Calculated properties

Calculations on a (110)-oriented surface of MgAgAs-type PbAuY (9.5 Å film) with revPBE yield a density of states within about 0.2 eV of the Fermi level of 0.473 states/eV per atom.
Calculations on a neutral interstitial Li atom (Li_{i}) in monoclinic GeSi4 (Cm) (30-atom cell, Si-rich) with PBE yield a formation energy of 0.44 eV.